First-principles data

Calculations on IrPt5Pd4Si5 in C2 (dopants on mutually distant sites) with HSE06 hybrid DFT (remark: doubtful: it includes the strain energy of another functional's geometry) yield an E_int of the pair (< 0 for attraction) of -0.252 eV. With HSE06+D3(BJ), we obtain for Cd2Sn4Zn2O7N in P1 (dopants on mutually distant sites) (remark: doubtful: it includes the strain energy of another functional's geometry) an E_int of the pair (< 0 for attraction) of -0.027 eV. Calculations on Pt6Te7I in R3m (dopants on mutually distant sites) with DFT (PBEsol) (remark: doubtful: the reference from which the result counts may be unsound) yield an E_int of the pair (< 0 for attraction) of -0.063 eV. Calculations on Ta9Pd25Si2 in Immm (intermediate pair) with HSE06 hybrid DFT (remark: doubtful: it includes the strain energy of another functional's geometry) yield an E_int of the pair (< 0 for attraction) of 0.203 eV. Calculations on Ta7GeCo4 in Cm (intermediate pair) with r2SCAN meta-GGA yield an E_int of the pair (< 0 for attraction) of -0.268 eV. With OFR2, we obtain for Ta4CrMo5C4N6 in P3m1 (near configuration) (remark: doubtful: it includes the strain energy of another functional's geometry) an E_int of the pair (< 0 for attraction) of -0.234 eV. Calculations on Zr7TaHg8 in C2/m (dopants on mutually distant sites) with HSE06 hybrid DFT (remark: doubtful: it includes the strain energy of another functional's geometry) yield an E_int of the pair (< 0 for attraction) of -0.035 eV. Calculations on Zn8AgSe9 in P1 (near configuration) with r2SCAN+D3(BJ)-ATM yield an E_int of the pair (< 0 for attraction) of -0.225 eV.